First-principles data

Ru6TiScB (F-43m, No. 216) by HSE (remark: doubtful: it includes the strain energy of another functional's geometry) => energy relative to the composition-weighted average of Sc2Ru6B and Ti2Ru6B in their Fm-3m forms 13.50 meV/atom